Calculated properties

Crystal  Symmetry  System  Functional  Near-Fermi-level density of states (DOS, window half-width ≈ 0.2 eV) [states/eV per atom]
ScZnIn2  -  (001) film, about 7 Å thick ({0001} on the underlying hexagonal axes), with Mg for the outermost In  HISS+SOC  0.512
LaYIrGa(010) surface  Amm2, no. 38  8.3 Å thick film  DFT (PBEsol)  0.881